First-principles data

r2SCAN run on Hf₂Ni₃Zn₂ [R3̄m, rhombohedral] finished: average Bader charge of Hf = 1.56 e, average Bader charge of Ni = -0.97 e, average Bader charge of Zn = -0.10 e
r2SCAN run on NaBiZn₂F₈ [Cmmm, orthorhombic] finished: average Bader charge of Na = 0.90 e, average Bader charge of Bi = 2.26 e, average Bader charge of Zn = 1.52 e, average Bader charge of F = -0.78 e
r2SCAN run on AlTi₄Se₄S₄ [F4̄3m, cubic] finished: average Bader charge of Al = 2.23 e, average Bader charge of Ti = 1.72 e, average Bader charge of Se = -1.23 e, average Bader charge of S = -1.05 e
r2SCAN+rVV10 run on C₄H₄Br₄O₄Pb₃ [Pbcn, orthorhombic] finished: average Bader charge of Pb = 1.35 e, average Bader charge of H = 0.05 e, average Bader charge of C = 0.83 e, average Bader charge of O = -1.27 e, average Bader charge of Br = -0.63 e